Computed values

crystal  space group  case  theory  remark  result
BaNiO3  P6_3mc, No. 186  substitutional Sc impurity at the Ba site, 1 out of 6  vdW-DF-cx  -  total spin magnetic moment of the cell 1 Bohr magnetons; maximum local spin moment 0.216 Bohr magnetons
Cr2MnO6Sn  R3, No. 146  substitutional Ni impurity at the Cr site (site 2 of 2), 1 out of 8  DFT-PBEsol  -  total spin magnetic moment of the cell 4 Bohr magnetons; maximum local spin moment 4.027 Bohr magnetons
Li2SrTa2O7  I4/mmm  F substituting for O (5-fold site), 1 in 14  MGGAC  doubtful  total spin magnetic moment of the cell 0.244 Bohr magnetons; maximum local spin moment 0.064 Bohr magnetons
scheelite-type GeO4Zr  -  substitutional Mn impurity at the Ge site, with 25% manganese  SCAN+rVV10  -  total spin magnetic moment of the cell 3 Bohr magnetons; maximum local spin moment 2.614 Bohr magnetons
LuWO4Cl  P-1  Te substituting for Cl, 1 in 4  TM  -  total spin magnetic moment of the cell 1 Bohr magnetons; maximum local spin moment 0.452 Bohr magnetons
Al2N3Sc  Cm, No. 8  substitutional C impurity at the N site (site 2 of 6), with 5.56% carbon  SCAN  -  total spin magnetic moment of the cell 1 Bohr magnetons; maximum local spin moment 0.323 Bohr magnetons
GeS2  P4_2/nmc, No. 137  substitutional Bi impurity at the S site, 1 out of 16  r2SCAN+D3(BJ)  doubtful: the moment doesn't fit the electron count, so bands are partly filled on this k-mesh  total spin magnetic moment of the cell 0.556 Bohr magnetons; maximum local spin moment 0.199 Bohr magnetons
CoFe2Pt  I-4m2, No. 119  neutral Fe antisite on the Pt site, 36-atom simulation cell  DFT-PBEsol  doubtful  total spin magnetic moment of the cell 67.67 Bohr magnetons
corundum-type O3V2  R-3c, No. 167  substitutional C impurity at the O site, 1 out of 24  HISS  -  total spin magnetic moment of the cell 30 Bohr magnetons; maximum local spin moment 1.667 Bohr magnetons
ilmenite-type O3SiZn  -  substitutional Cr impurity at the Si site, 1 out of 8  PBEsol+SOC  -  total spin magnetic moment of the cell 2.001 Bohr magnetons; maximum local spin moment 1.971 Bohr magnetons; maximum magnitude of the site-projected orbital moment 0.288 Bohr magnetons
AgI  P6_3mc, No. 186  neutral vacant I site (site 2 of 2), 32-atom simulation cell  DFT (LDA)  doubtful: the moment doesn't fit the electron count, so bands are partly filled on this k-mesh  total spin magnetic moment of the cell 0.555 Bohr magnetons; maximum local spin moment 0.113 Bohr magnetons
AgAlTe2  I-42d  Bi substituting for Te, 1 in 16  DFT-PBEsol  doubtful  total spin magnetic moment of the cell 0.102 Bohr magnetons; maximum local spin moment 0.023 Bohr magnetons